Calculated properties

At the r2SCAN+rVV10 level, Mo_6 cluster on clean Si-Co-Si-trilayer-terminated CoSi2(111) (lowest form found, unreacted with the surface) (remark: this method missed its lab check; a much lower form may have been missed; a larger cell may hold a lower, longer shape; rests on an intact structure that is metastable against reacting with the surface; the flat form isn't level) shows a ΔE of fission into supported clusters of size 3 and 3 of 2.27 eV.
According to TASK on r2SCAN geometries, Si3Ge:Sn (P-4m2, [Sn] = 7.5×10²⁰ cm⁻³, 6.25% of Ge sites) (ordered alloy, periodic array of neutral dopants, at the undoped r2SCAN lattice, no spin-orbit coupling) (remark: not checked against measurements) has a free-carrier-to-dopant ratio n_free/N_dop (carriers in host bands) of 0.00.
According to HSE, the (Va(In) + N(O)) complex in c-indium oxide (in its lowest form at each charge) (remark: not checked against measurements) has a relaxation volume (charge state +2, electron reservoir at the VBM) of 4.5 Å^3, a V_rel (q = +2, E_F = CBM) of 16.4 Å^3, a minimum dE_f/dε over defect orientations for biaxial tensile strain in the (001) plane, q = +2, E_F at the VBM of -60 meV/%, a maximum dE_f/dε over defect orientations for biaxial tensile strain in the (001) plane, q = +2, E_F at the VBM of -40 meV/%, a strain derivative of the defect formation energy for uniaxial stress along [110] (tensile strain positive), charge state +2, E_F at the VBM, minimum over defect orientations of -37 meV/% and a maximum strain derivative of the defect formation energy over orientations, uniaxial tension along [110], charge state +2, Fermi level at the VBM of 4 meV/%.
According to r²SCAN, the 30° partial dislocation of Shockley type in indium phosphide (InP) (F-43m, no. 216) (Burgers vector 1/6⟨112⟩, line along ⟨110⟩, glide plane (111), core structure: glide set, with its core atoms paired along the line, dipole array with cores 20 Å apart) (remark: the same calculation in HSE06 missed its lab check) has an E_HOMO − E_VBM(bulk) over both dislocation cores, with bulk E_g = 1.03 eV of 0.49 eV and a lowest unoccupied level relative to the bulk VBM (over both cores, bulk band gap 1.03 eV) of 1.00 eV.